Mo2IrAg2Pt3 in Pmm2; v2-sregTM; average DOS within approximately ±0.2 eV of the Fermi level 0.946 states/eV per atom
AgRhSe2 in R-3m; v2-sregTM; average DOS within approximately ±0.2 eV of the Fermi level 0.183 states/eV per atom; mean carrier speed at the Fermi energy 2.259 10⁵ m/s
Fe3RhPt2 in P3m1; rMS-RPBEl; average DOS within approximately ±0.2 eV of the Fermi level 1.150 states/eV per atom; spin polarization P close to the Fermi level -24.56 %; largest atomic spin magnetic moment 2.971 μ_B
1T-vanadium(IV) sulfide, at p = 6 GPa; rev-vdW-DF2; average DOS within approximately ±0.2 eV of the Fermi level 0.678 states/eV per atom; mean carrier speed at the Fermi energy 3.452 10⁵ m/s
Ta2IrO6 in P-3m1; PBEsol+U; average DOS within approximately ±0.2 eV of the Fermi level 0.503 states/eV per atom
Cd2HgSeTe2 in Imm2; r2SCAN; average DOS within approximately ±0.2 eV of the Fermi level 0.413 states/eV per atom
Ni5InSn2 in R3m, at 2 GPa; rev-vdW-DF2; average DOS within approximately ±0.2 eV of the Fermi level 0.622 states/eV per atom
Si5CSn4 in R3m, at 3 GPa; PBEsol; average DOS within approximately ±0.2 eV of the Fermi level 0.111 states/eV per atom
Pd2CuIn in P4/mmm, under biaxial strain of +2% in the (110) plane; LDA; average DOS within approximately ±0.2 eV of the Fermi level 0.226 states/eV per atom; mean carrier speed at the Fermi energy 5.667 10⁵ m/s
PtCu6Al in P-6m2, at the lattice parameters of PtCu6In; WC (remark: doubtful); average DOS within approximately ±0.2 eV of the Fermi level 0.350 states/eV per atom
Mn2IrN in P-6m2; PBEsol; average DOS within approximately ±0.2 eV of the Fermi level 1.030 states/eV per atom; mean carrier speed at the Fermi energy 3.075 10⁵ m/s
Ti2NbSb in Ama2, -2.25% biaxial strain in the (001) plane; HSE06; average DOS within approximately ±0.2 eV of the Fermi level 0.768 states/eV per atom
RuCo2NiGe2 in P3m1; LDA; average DOS within approximately ±0.2 eV of the Fermi level 0.850 states/eV per atom; spin polarization P close to the Fermi level -11.27 %; elastic stiffness c11 331.2 GPa; elastic stiffness c12 258.3 GPa; elastic stiffness c13 146.6 GPa; elastic stiffness c33 402.0 GPa
V2ReS4Se2 in P3m1, on the lattice of Ta2ReS4Se2; optB88-vdW; average DOS within approximately ±0.2 eV of the Fermi level 0.734 states/eV per atom; spin polarization P close to the Fermi level -36.31 %; largest atomic spin magnetic moment 0.858 μ_B
V2NiAl2B2 in Cmmm, under biaxial strain of -3% in the (001) plane; PBEsol; average DOS within approximately ±0.2 eV of the Fermi level 0.590 states/eV per atom; strain-induced change in total energy 23.60 meV per atom; mean in-plane stress σ_∥ (positive = tensile) -12.21 GPa
Co3Ga2Sn2 in R-3m; LDA; average DOS within approximately ±0.2 eV of the Fermi level 0.408 states/eV per atom
Ag7Al in Fm-3m; LDA; average DOS within approximately ±0.2 eV of the Fermi level 0.213 states/eV per atom
PtCo3Ge2 in P-6m2; LAK; average DOS within approximately ±0.2 eV of the Fermi level 0.657 states/eV per atom; spin polarization P close to the Fermi level -58.78 %; largest atomic spin magnetic moment 1.727 μ_B
LaNi2Ge in Cmcm, under biaxial strain of +1.6% in the (001) plane; HSEsol; average DOS within approximately ±0.2 eV of the Fermi level 0.510 states/eV per atom
Mg3Pt2Al4 in C2/m, at the lattice parameters of Mg3Pt2Ga4; BEEF-vdW; average DOS within approximately ±0.2 eV of the Fermi level 0.305 states/eV per atom
HfFe2 in Fd-3m, ↑↑↓↓; r2SCAN; average DOS within approximately ±0.2 eV of the Fermi level 1.048 states/eV per atom; largest atomic spin magnetic moment 1.937 μ_B
ordered SnSe1.5Te0.5 in R3m; rVV10; average DOS within approximately ±0.2 eV of the Fermi level 0.730 states/eV per atom
Ti2CoNiSi2 in R3m, +1% biaxial strain in the (0001) plane; HSE06 (remark: doubtful: the average over energy may be far from the value at the Fermi level itself, and can even change the other way); average DOS within approximately ±0.2 eV of the Fermi level 0.519 states/eV per atom
Ti6In2N in P-3m1; optB88-vdW; average DOS within approximately ±0.2 eV of the Fermi level 1.230 states/eV per atom